Computed values

Gd3YO (Pm-3m) (at 0.5 GPa) was studied in HSE12s, where its lowest optical-branch frequency at the BZ center (negative for an imaginary mode) equals 89.98 cm^-1.
Within WC, orthorhombic BPt (Pnma) is found to have a density of states within about 0.2 eV of the Fermi energy of 0.182 states/eV per atom.
Within LAK, BeHg2TeSe2 (Cmc21) (remark: doubtful: it includes the strain energy of another functional's geometry) is found to have a formation energy per atom of -0.21 eV per atom.
Within DD-r2SCANH, monoclinic PoSe2 (C2/m) is found to have a calculated E_gap of 0.92 eV.
Within DFT (PBEsol), Ti2AuNiAl2 (P-6m2) (remark: without LO-TO splitting) is found to have a highest Γ-point phonon frequency of 360 cm^-1.
monoclinic Mg5Zr (P2/m) was studied in DFT (PBEsol), where its V/N equals 21.9 Å³/atom.
orthorhombic Al3BP3Sb (Amm2) was studied in r2SCAN meta-GGA, where its lowest optical-branch frequency at the BZ center (negative for an imaginary mode) equals 90.64 cm^-1, its average κ_L at room temperature equals 52.18 W/(m·K) and its average lattice thermal conductivity of the isotopically pure crystal at room temperature equals 53.39 W/(m·K).
Within r2SCAN meta-GGA, rhombohedral CdMgO3Zn (R3m) is found to have a formation energy per atom of -1.85 eV per atom.
Within DFT (PBEsol), LaPtCu4 (P-6m2) is found to have a bulk resistivity at room temperature of 18.4 μΩ·cm.
monoclinic CdGaInSe2Te2 (C2) (+2.4% axial strain along [001] at fixed cross-section) was studied in DSH, where its calculated direct gap E_g,dir equals 2.021 eV.
monoclinic BaCaSe4Sr2 (P2/m) was studied in DFT (PBEsol), where its polycrystalline shear wave velocity equals 2.454 km s⁻¹ and its elastic Debye temperature θ_D equals 260.7 K.
Within DFT (PBEsol), orthorhombic CHfNZr (Pmm2) is found to have a V/N of 12.0 Å³/atom.